Ga on Si's site in 4H-SiC [P63mc] (4H polytype, hexagonal (h) Si site, charge -1, no free-carrier scattering, averaged over directions) was studied in HSE06 (partly with r2SCAN force constants) + T-matrix and Boltzmann transport (remark: the same calculation in r2SCAN missed its lab check on dopants that give free carriers; the defect's scattering is probably a little low; from a small supercell, whose images affect the defect strongly), where its n_defect for a 10% reduction in κL at room temperature equals 3.8e+18 cm⁻³ and its n_defect for a 50% reduction in κL at room temperature equals 8.7e+19 cm⁻³.